Computed values

With DFT (r2SCAN), we obtain for AgBi2RuO6 (R3) a net moment of 0.00 μB per atom.
With DFT (r2SCAN), we obtain for monoclinic Al4Ti2Hf3 (#12) a mean Bader charge (Hf) of 0.80 e, a mean Bader charge (Ti) of 0.75 e and a mean Bader charge (Al) of -0.98 e.
Calculations on monoclinic Th4GeAsSe2 (#10) with r2SCAN+rVV10 yield an electrons per atom (filled shells, Ge 4p) of 2.9, a band centre from the Fermi level (filled shells, Ge 4p) of -2.16 eV, an electrons per atom (filled shells, As 4s) of 1.4, a band centre from the Fermi level (filled shells, As 4s) of -11.20 eV, an electrons per atom (filled shells, As 4p) of 3.6 and a band centre from the Fermi level (filled shells, As 4p) of -3.33 eV.
Calculations on trigonal Au4Mg2Ca2Ba3 (#164) with DFT (r2SCAN) yield a resistivity times mean free path along worst axis of 36.4 ×10⁻¹⁶ Ω m².
Calculations on Rb3N2F9 (P321) with r2SCAN+rVV10 yield a bulk over shear modulus of 2.83, a longitudinal sound speed of 2.11 km/s, a transverse sound speed of 1.03 km/s, a mean sound speed of 1.16 km/s, a Debye temperature of 126 K and a minimum lattice thermal conductivity of 0.31 W/(m K).
With DFT (r2SCAN), we obtain for hexagonal InPtHo (#189) a plasma frequency of 3.90 eV, a rms Fermi velocity of 3.85 ×10⁵ m/s, a resistivity times mean free path of 15.5 ×10⁻¹⁶ Ω m², a lowest plasma frequency of 3.16 eV, a highest plasma frequency of 5.07 eV and a resistivity times mean free path along best axis of 9.33 ×10⁻¹⁶ Ω m².
Calculations on kieserite-type MgSeO4·H2O (#15) with DFT (r2SCAN) yield an elastic constant (C11) of 118 GPa, an elastic constant (C12) of 51.0 GPa, an elastic constant (C13) of 26.8 GPa, an elastic constant (C22) of 85.0 GPa, an elastic constant (C23) of 25.5 GPa and an elastic constant (C33) of 79.4 GPa.
Calculations on monoclinic Co3Cu6Y3Ba6O22 (#10) with hybrid DFT (HSE06) yield a sizes of the largest moments within atomic spheres (Co) of 2.56 μB, a sizes of the largest moments within atomic spheres (Cu) of 0.72 μB and a sizes of the largest moments within atomic spheres (O) of 0.19 μB.